Q: What does DD-PBE0 on HSE06 geometries give for B on Al's site next to a vacancy of N in wurtzite AlN [P63mc] (charge +2, spin 1/2, about Cs symmetry, nucleus: Al with 4 N at 1.88 to 1.98 Å, 3.09 Å from the atom with the most spin)?
A: The ²⁷Al quadrupolar coupling constant is 4.50 MHz and the local spin population from Voronoi analysis is 0.006 electrons.